- Ni2GeSi (Pmn21, orthorhombic), +3% uniaxial strain along [100], other dimensions held: DFT (PBE) mean density of states in a window of roughly ±0.2 eV centred on E_F 0.288 states/eV per atom, energy relative to the unstrained structure 7.009 meV per atom, axial stress under uniaxial loading (tensile positive) 5.651 GPa
- CrMnO3 (R-3): RPBE mean density of states in a window of roughly ±0.2 eV centred on E_F 0.555 states/eV per atom, degree of spin polarisation around E_F 92.28 %, maximum local spin moment 3.518 μB
- MoPAs (Cm, monoclinic), +2.4% uniaxial strain along [100]: DFT (r2SCAN) mean density of states in a window of roughly ±0.2 eV centred on E_F 0.280 states/eV per atom, energy relative to the unstrained structure 8.501 meV per atom, axial stress under uniaxial loading (tensile positive) 7.044 GPa
- Mg2SnHgO4 (R3m, rhombohedral), on the lattice of Mg2GeHgO4: PBE+D3(BJ) mean density of states in a window of roughly ±0.2 eV centred on E_F 0.177 states/eV per atom
- Pt2Si (I4/mmm, tetragonal): rSCAN mean density of states in a window of roughly ±0.2 eV centred on E_F 0.239 states/eV per atom, avg. Fermi velocity v_F 11.08 10⁵ m/s
- Sr2CrGeO6 (Fm-3m, cubic): r²SCAN+rVV10 mean density of states in a window of roughly ±0.2 eV centred on E_F 0.365 states/eV per atom, degree of spin polarisation around E_F 100 %, maximum local spin moment 2.118 μB
- HfZrS4 (R-3m, rhombohedral), at 6 GPa: revTPSS mean density of states in a window of roughly ±0.2 eV centred on E_F 0.199 states/eV per atom
- Cu3PSb (P-6m2, hexagonal), at 5 GPa: DFT (PBEsol) (remark: doubtful: the k-mesh, or the interpolation on it, may be too coarse) mean density of states in a window of roughly ±0.2 eV centred on E_F 0.603 states/eV per atom
- HfRuP (P-62m, hexagonal): DFT (r2SCAN) mean density of states in a window of roughly ±0.2 eV centred on E_F 0.559 states/eV per atom
- In2Ga2As3Bi (P3m1): vdW-DF-cx mean density of states in a window of roughly ±0.2 eV centred on E_F 0.104 states/eV per atom
- CoCu (P-6m2): DFT (PBEsol) mean density of states in a window of roughly ±0.2 eV centred on E_F 1.052 states/eV per atom, avg. Fermi velocity v_F 3.106 10⁵ m/s, degree of spin polarisation around E_F -67.72 %, maximum local spin moment 1.618 μB
- NbCu2 (P6422, hexagonal), at 4.5 GPa: DFT (PBE) mean density of states in a window of roughly ±0.2 eV centred on E_F 0.647 states/eV per atom
- alpha-Ti (P63/mmc): revPBE mean density of states in a window of roughly ±0.2 eV centred on E_F 1.101 states/eV per atom
- MnIn2TiO6 (P-6m2, hexagonal), on the lattice of CoIn2TiO6: DFT (PBEsol) mean density of states in a window of roughly ±0.2 eV centred on E_F 0.304 states/eV per atom, degree of spin polarisation around E_F 2.77 %, maximum local spin moment 3.211 μB
- Zr2Nb3C2N3 (R3m, rhombohedral), +1% biaxial strain in the (11-20) plane: DFT (r2SCAN) mean density of states in a window of roughly ±0.2 eV centred on E_F 0.337 states/eV per atom, energy relative to the unstrained structure 3.867 meV per atom, avg. in-plane stress (+ = tension) 5.491 GPa
- NbWSi2 (Pmmm, orthorhombic), at 3 GPa: DFT (r2SCAN) mean density of states in a window of roughly ±0.2 eV centred on E_F 0.520 states/eV per atom, avg. Fermi velocity v_F 6.873 10⁵ m/s
- IrNiSi2 (Pmm2, orthorhombic): DFT (PBEsol) mean density of states in a window of roughly ±0.2 eV centred on E_F 0.285 states/eV per atom, avg. Fermi velocity v_F 5.438 10⁵ m/s
- TaWMo2P4 (Amm2): revTPSS mean density of states in a window of roughly ±0.2 eV centred on E_F 0.391 states/eV per atom
- NbSSe, atomically thin sheet: DFT (PBE) mean density of states in a window of roughly ±0.2 eV centred on E_F 0.898 states/eV per atom
- NiMn (P-6m2, hexagonal): LAK (remark: doubtful) mean density of states in a window of roughly ±0.2 eV centred on E_F 1.425 states/eV per atom, avg. Fermi velocity v_F 2.737 10⁵ m/s
- AgInB2C2 (P-3m1, trigonal), at 3 GPa: DFT (PBEsol) mean density of states in a window of roughly ±0.2 eV centred on E_F 0.188 states/eV per atom
- ScTaS2Te2 (P3m1, trigonal): DFT (PBE) mean density of states in a window of roughly ±0.2 eV centred on E_F 0.662 states/eV per atom
- TaWTi2Si4 (Pmm2, orthorhombic), +1% biaxial strain in the (100) plane: DFT (PBEsol) mean density of states in a window of roughly ±0.2 eV centred on E_F 0.484 states/eV per atom, energy relative to the unstrained structure 2.397 meV per atom, avg. in-plane stress (+ = tension) 2.439 GPa
- RuAg (P-6m2, hexagonal): WC mean density of states in a window of roughly ±0.2 eV centred on E_F 1.416 states/eV per atom, degree of spin polarisation around E_F -0.18 %